Formula  System  Functional  Remark  Quadrupole interaction constant C_Q of the ⁷¹Ga nucleus [MHz]  η_Q
non-crystalline InGaZnO4  Ga atom (bonded to 4 O; 3.21 Å from the defect) at interstitial H (charge +1; as a hydroxyl; nearest metals Zn at 2.3 Å, Zn at 2.3 Å, Zn at 2.5 Å, In at 2.6 Å and Ga at 2.9 Å)  DFT (r2SCAN)  such values missed their lab check; a learned potential made the glass  17.6  0.69